Calculated properties

We ran rev-vdW-DF2 on BaPb2As2 (R-3m) and found that its calculated band gap is 0.00 eV. When Al3PtNi2 (P4/mmm) is calculated with r²SCAN+DMFT at 600 K with a fixed double counting, paramagnetic, the paramagnet's gap by DMFT is 0.0 eV, the mass enhancement by DMFT is 1.10 and the paramagnet's largest lasting local moment along one axis by DMFT is 0.00 μB. We ran r²SCAN+rVV10 on the (120) surface of orthorhombic BeSiN2 (Pna21) and found that its ionization energy is 5.77 eV. We ran HSE on orthorhombic CaCl2 (Pnnm) and found that its calculated band gap is 7.03 eV. When it is measured, the band gap is 10.5 eV (single crystal, XPS and quantum yield). We ran r²SCAN on the (113) surface of HfTa3Ga2 (Fmm2) and found that its surface energy is 2.49 J/m2. We ran r²SCAN on Ga2Cu13 (C2/m) and found that its bulk modulus is 155 GPa. We ran r²SCAN+U on Cr2F5 (chromium(II,III) fluoride) (C2/c) and found that its bulk modulus is 48 GPa. We ran HSE on CaZn(CO3)2 (R-3) and found that its calculated band gap is 6.21 eV. When ZrP2O6F2 (P-3m1) is calculated with HSE06+D3, the calculated least direct gap is 6.09 eV, the density is 3.17 g/cm³ and the energy above competing phases is -33 meV/atom. When Be2MgP2 (P-3m1) is calculated with r²SCAN, the net moment is 0.00 μB/atom. We ran r²SCAN on Sr2Ru3O8 (C2/m) and found that its largest atomic moment is 1.06 μB, its magnetisation is 0.00 T and its lead of parallel spins over the best other order is -75 meV per magnetic atom. When LaBaF5 (P2_1/m) is calculated with r²SCAN+rVV10, the density is 5.66 g/cm³, the energy above competing phases is 35 meV/atom and the cohesive energy is 5.95 eV/atom. When CdS2O3·2H2O (P2_1/c) is calculated with HSE, the calculated least direct gap is 4.89 eV. When ordered Ge0.125Si0.875 (P-43m) (light: 520, lifetime: 1, gap: HSE06, bands: semilocal, shift: 0.16) is calculated with HSE06, with r²SCAN's spin-orbit correction and a shift set by hand (remark: with an input set by hand), the calculated band gap in the cell is 1.09 eV. When HfTi2N2 (Immm) is calculated with r²SCAN, the shear modulus is 141 GPa and the Young's modulus is 347 GPa. When ZnMg2As2 (P3m1) is calculated with r²SCAN+rVV10, the energy of formation is -0.60 eV/atom.